First-principles data

orthorhombic Mg<sub>2</sub>PdGa<sub>3</sub> (space group Pmm2) was studied in DFT-PBEsol, where its bulk modulus equals 69 GPa.

Within HISS, tetragonal Y<sub>2</sub>Sb (space group P4/nmm) is found to have a bulk modulus of 66 GPa.

Within MACE-MPA-0 (machine-learned potential), rhombohedral Ta<sub>2</sub>V<sub>3</sub>Ni (space group R-3m) is found to have a bulk modulus of 195 GPa.

tetragonal HfPt<sub>4</sub> (space group I4/m) was studied in DFT-PBEsol, where its bulk modulus equals 251 GPa.

Within MACE-MPA-0 (machine-learned potential), monoclinic Mg<sub>7</sub>S<sub>2</sub>Se<sub>2</sub>Te<sub>3</sub> (space group C2/m) is found to have a bulk modulus of 52 GPa.

trigonal MgNi<sub>3</sub>Ag<sub>2</sub> (space group P-3m1) was studied in DFT-PBEsol, where its bulk modulus equals 141 GPa.

orthorhombic VTaP<sub>2</sub> (space group Imm2) was studied in DFT-PBEsol, where its bulk modulus equals 204 GPa.

Within DFT (LDA), trigonal InSbTeO<sub>6</sub> (space group P312) (remark: doubtful: it relaxed to a cell whose proportions differ from the given one's by over 8%) is found to have a bulk modulus of 62 GPa.